Computed values

compound & symmetry & system & theory & result \\
\hline
Cd$_2$Zn$_5$S$_5$Te$_2$ & R3m & - & PET-OMat-S (machine-learned potential) & K$_0$ 53 GPa \\
Y$_2$PdAg & P4/mmm & - & PET-OMat-S (machine-learned potential) & cell volume per atom 23 Å^3/atom \\
Zn$_4$SSe$_3$ & I$\bar{4}$2m & +2% uniaxial deformation along [001] & WC & theoretical band gap 1.3 eV \\
YPSe$_4$ & P$\bar{1}$ & - & DFT-LDA & cell volume per atom 25 Å^3/atom \\